Simulation summary

According to PBEsol, the band of the wag of CH2 bonded to C and N (one mode per cell) at the reacting site after the step (O)2Hf(NEtMe)2* + H2O → (O)2Hf(NEtMe)(OH)* + HNEtMe (earlier: Hf(NEtMe)4 binds at O-H and loses NEtMe as HNEtMe, then the grafted group loses NEtMe as HNEtMe to another O-H) on a-SiO₂ (4.1 OH/nm²) (slab model with a cell area of 1.5 nm²) (remark: not checked against measurements; one small patch, and a learned potential made the glass; the product may have lower forms) has a surface-normal component of the infrared intensity per cell of 0.5 km/mol.